crystal & symmetry & theory & result \\
\hline
rhombohedral RuNi & #166 & DFT (PBE) & DOS near EF (about ±0.2 eV) 1.375 states/eV per atom; Fermi-surface average of vF 3.576 10⁵ m/s; energy per atom referenced to the P3m1 structure 13.94 meV per atom \\
hcp palladium & - & DFT-LDA & DOS near EF (about ±0.2 eV) 2.348 states/eV per atom; Fermi-surface average of vF 2.513 10⁵ m/s \\